Simulation summary

Crystal	Space group	Method	Result
monoclinic KLiMn2Si4O12	C2/m	r2SCAN+U	average Bader volume per K atom 20.4 Å³; average Bader volume per Li atom 3.0 Å³; average Bader volume per Mn atom 8.0 Å³; average Bader volume per Si atom 2.8 Å³; average Bader volume per O atom 15.5 Å³
trigonal Ga4V2O9	P-3c1	r2SCAN+U	average Bader volume per Ga atom 7.1 Å³; average Bader volume per V atom 7.9 Å³; average Bader volume per O atom 11.5 Å³
PrMo6S8	R-3	DFT-r2SCAN	average Bader volume per Pr atom 20.1 Å³; average Bader volume per Mo atom 13.3 Å³; average Bader volume per S atom 22.6 Å³
Y3Rh2Cu	P4/mmm	DFT-r2SCAN	average Bader volume per Y atom 15.2 Å³; average Bader volume per Rh atom 26.1 Å³; average Bader volume per Cu atom 23.8 Å³
cubic Ti6AuSn	Pm-3	DFT-r2SCAN	average Bader volume per Ti atom 13.5 Å³; average Bader volume per Au atom 28.3 Å³; average Bader volume per Sn atom 27.7 Å³
tetragonal BaSr11Al4O16F4	P422	DFT-r2SCAN	average Bader volume per Ba atom 22.4 Å³; average Bader volume per Sr atom 15.9 Å³; average Bader volume per Al atom 3.5 Å³; average Bader volume per O atom 15.8 Å³; average Bader volume per F atom 12.8 Å³
monoclinic Na5Zr2F13	C2/m	DFT-r2SCAN	average Bader volume per Na atom 8.3 Å³; average Bader volume per Zr atom 9.7 Å³; average Bader volume per F atom 15.4 Å³
Fe5Si	P-3m1	DFT-r2SCAN	average Bader volume per Fe atom 11.1 Å³; average Bader volume per Si atom 13.4 Å³
orthorhombic Ag5NiBr8	Immm	r2SCAN+U+rVV10	average Bader volume per Ag atom 19.0 Å³; average Bader volume per Ni atom 11.4 Å³; average Bader volume per Br atom 30.1 Å³
FrPbBi	Imm2	r2SCAN+rVV10	average Bader volume per Fr atom 44.1 Å³; average Bader volume per Pb atom 41.3 Å³; average Bader volume per Bi atom 45.1 Å³
triclinic ZnSnP2O7	P-1	DFT-r2SCAN	average Bader volume per Zn atom 11.4 Å³; average Bader volume per Sn atom 23.5 Å³; average Bader volume per P atom 2.8 Å³; average Bader volume per O atom 16.0 Å³
orthorhombic Sc3FeB7	Cmcm	DFT-r2SCAN	average Bader volume per Sc atom 9.7 Å³; average Bader volume per Fe atom 9.6 Å³; average Bader volume per B atom 9.7 Å³
C6H12Ga4O18P6	P-1	r2SCAN+rVV10	average Bader volume per Ga atom 8.2 Å³; average Bader volume per H atom 6.2 Å³; average Bader volume per C atom 10.4 Å³; average Bader volume per P atom 3.4 Å³; average Bader volume per O atom 16.4 Å³
Cs8Au4Br3Cl	R-3m	r2SCAN+rVV10	average Bader volume per Cs atom 40.4 Å³; average Bader volume per Au atom 51.1 Å³; average Bader volume per Br atom 47.7 Å³; average Bader volume per Cl atom 41.2 Å³
orthorhombic La2FeNiSi4	Amm2	DFT-r2SCAN	average Bader volume per La atom 21.0 Å³; average Bader volume per Fe atom 13.9 Å³; average Bader volume per Ni atom 14.4 Å³; average Bader volume per Si atom 19.0 Å³
orthorhombic V4P3	Cmcm	DFT-r2SCAN	average Bader volume per V atom 9.8 Å³; average Bader volume per P atom 17.8 Å³
Cs3Sr2Br2Cl5	I4/mmm	r2SCAN+rVV10	average Bader volume per Cs atom 41.8 Å³; average Bader volume per Sr atom 17.8 Å³; average Bader volume per Br atom 49.5 Å³; average Bader volume per Cl atom 36.3 Å³
triclinic CdNi(TeO3)2	P1	r2SCAN+U	average Bader volume per Cd atom 15.3 Å³; average Bader volume per Ni atom 9.6 Å³; average Bader volume per Te atom 16.5 Å³; average Bader volume per O atom 13.3 Å³
triclinic C12H4Cl3O5S5	P-1	r2SCAN+rVV10	average Bader volume per C atom 9.7 Å³; average Bader volume per H atom 4.7 Å³; average Bader volume per O atom 16.9 Å³; average Bader volume per S atom 19.0 Å³; average Bader volume per Cl atom 27.4 Å³
orthorhombic MgAg3Sn	Cmcm	DFT-r2SCAN	average Bader volume per Mg atom 6.3 Å³; average Bader volume per Ag atom 20.8 Å³; average Bader volume per Sn atom 25.9 Å³
rhombohedral AgIrF6	R-3	DFT-r2SCAN	average Bader volume per Ag atom 18.3 Å³; average Bader volume per Ir atom 11.2 Å³; average Bader volume per F atom 14.4 Å³
orthorhombic Mg3Ag3Au2	Pmmm	DFT-r2SCAN	average Bader volume per Mg atom 5.9 Å³; average Bader volume per Ag atom 22.1 Å³; average Bader volume per Au atom 28.2 Å³
huntite-type LaSc3(BO3)4	-	DFT-r2SCAN	average Bader volume per La atom 18.6 Å³; average Bader volume per Sc atom 8.4 Å³; average Bader volume per B atom 1.5 Å³; average Bader volume per O atom 14.4 Å³
AgGa2	I4/mcm	DFT-r2SCAN	average Bader volume per Ag atom 18.7 Å³; average Bader volume per Ga atom 17.7 Å³
triclinic C8H9ClN4O	P-1	r2SCAN+rVV10	average Bader volume per C atom 8.7 Å³; average Bader volume per H atom 4.5 Å³; average Bader volume per O atom 13.7 Å³; average Bader volume per N atom 15.4 Å³; average Bader volume per Cl atom 32.6 Å³
BiGeF5	P1	DFT-r2SCAN	average Bader volume per Bi atom 17.1 Å³; average Bader volume per Ge atom 20.1 Å³; average Bader volume per F atom 15.0 Å³
congolite (Fe3B7O13Cl)	-	r2SCAN+U	average Bader volume per Fe atom 11.2 Å³; average Bader volume per B atom 1.2 Å³; average Bader volume per O atom 12.1 Å³; average Bader volume per Cl atom 27.6 Å³
Ba2Rh2Sb	C2/c	r2SCAN+rVV10	average Bader volume per Ba atom 26.1 Å³; average Bader volume per Rh atom 24.5 Å³; average Bader volume per Sb atom 28.5 Å³
triclinic Ca2FeRhO6	P-1	r2SCAN+U	average Bader volume per Ca atom 11.5 Å³; average Bader volume per Fe atom 7.2 Å³; average Bader volume per Rh atom 10.0 Å³; average Bader volume per O atom 12.1 Å³
ZnNpF6·3H2O	C2/c	r2SCAN+U	average Bader volume per Zn atom 8.6 Å³; average Bader volume per Np atom 14.7 Å³; average Bader volume per O atom 16.7 Å³; average Bader volume per H atom 1.8 Å³; average Bader volume per F atom 13.5 Å³
MnNiAs4	P2/m	DFT-r2SCAN	average Bader volume per Mn atom 11.2 Å³; average Bader volume per Ni atom 11.6 Å³; average Bader volume per As atom 20.1 Å³
monoclinic C4H6O7Sr	P21	r2SCAN+rVV10	average Bader volume per Sr atom 16.7 Å³; average Bader volume per H atom 3.4 Å³; average Bader volume per C atom 5.4 Å³; average Bader volume per O atom 16.7 Å³